DFT results

Ce(SH)2Cl (P21/m)
functional: r²SCAN
formation energy: -1.37 eV/atom

C5H8O5Zn (P21/c)
functional: r²SCAN + spin-orbit coupling
r2SCAN gap with the coupling: 4.73 eV

orthorhombic Nb<sub>6</sub>TaSb (Amm2)
functional: r²SCAN
mean Bader charge (Ta): -0.03 e
mean Bader charge (Nb): 0.19 e
mean Bader charge (Sb): -1.09 e

monoclinic ZnCuCoZr<sub>2</sub> (P2<sub>1</sub>/m)
functional: r²SCAN
quadrupole coupling size (Cu): 11.1 MHz
highest NQR line (Cu): 5.91 MHz
field gradient Vzz (Zn): -4.10 ×10²¹ V/m²
field gradient's asymmetry (Zn): 0.67
quadrupole coupling size (Zn): 12.1 MHz
highest NQR line (Zn): 3.38 MHz

Zr2Ir3Al9 (Cmcm)
functional: r²SCAN
states at the Fermi level: 0.10 per eV per atom

tetragonal GaPdMg<sub>6</sub> (I4/mmm)
functional: r²SCAN
interband ε2 (0.5 eV): 77
interband ε2 (0.75 eV): 75
interband ε2 (1 eV): 52
interband ε2 (1.25 eV): 43
interband ε2 (1.5 eV): 38
interband ε2 (2 eV): 18

orthorhombic CuIrLaCa (Amm2)
functional: r²SCAN
reflectance (450 nm): 50 %
reflectance (550 nm): 50 %
reflectance (633 nm): 49 %
reflectance (650 nm): 50 %

trigonal In<sub>3</sub>Au<sub>4</sub>Y<sub>2</sub> (P-3m1)
functional: r²SCAN
states at Fermi level with spin-orbit coupling: 0.37 per eV per atom

rhombohedral AgCu<sub>8</sub>Ca<sub>3</sub> (R3m)
functional: r²SCAN
unscreened plasma energy of free electrons: 4.06 eV
least unscreened plasma energy over polarisations: 3.86 eV
lowest plasmon: 9.53 eV
plasmonic quality −ε1/ε2 at 633 nm: 0.94
sunlight absorbed by an opaque piece: 28 %
daylight through a 10 nm film: 40 %

orthorhombic AlAg<sub>2</sub>GeTe<sub>4</sub> (Pmn2<sub>1</sub>)
functional: r²SCAN+rVV10
field gradient Vzz (Ag): -2.93 ×10²¹ V/m²
field gradient's asymmetry (Ag): 0.60
field gradient Vzz (Al): -0.57 ×10²¹ V/m²
field gradient's asymmetry (Al): 0.16
quadrupole coupling size (Al): 2.04 MHz
highest NQR line (Al): 0.608 MHz

blödite-type Na<sub>2</sub>Cd(SO<sub>4</sub>)<sub>2</sub>·4H<sub>2</sub>O
functional: r²SCAN
distance to the next valence band: 0.00 eV

W2Rh5Pt5 (C2/m)
functional: r²SCAN
absorption of a small sphere in water (400 to 700 nm): 7.1 μm²/μm³
absorption of a small sphere in water (700 to 1350 nm): 2.4 μm²/μm³

orthorhombic Au<sub>5</sub>PtCa<sub>6</sub> (Cmmm)
functional: r²SCAN
mean Bader basin volume (Ca): 13.5 Å³
mean Bader basin volume (Pt): 33.0 Å³
mean Bader basin volume (Au): 32.3 Å³

monoclinic C<sub>13</sub>H<sub>14</sub>N<sub>2</sub>O<sub>4</sub>S<sub>2</sub> (P2<sub>1</sub>)
functional: r²SCAN+rVV10
distance to the next valence band: 0.00 eV

CuZr4Te8 (F-43m)
functional: r²SCAN+rVV10
mean Bader basin volume (Cu): 16.6 Å³
mean Bader basin volume (Zr): 15.3 Å³
mean Bader basin volume (Te): 38.7 Å³

monoclinic AlMn<sub>3</sub>KO<sub>8</sub> (Cm)
functional: r²SCAN+U
hole mass (along b): 10 m_e
hole mass (normal to the ab plane): 15 m_e